Simulation summary

We ran HSE06+D3(BJ) on CuSbF6 in R-3 and found that its maximum local spin moment is 0.001 μB.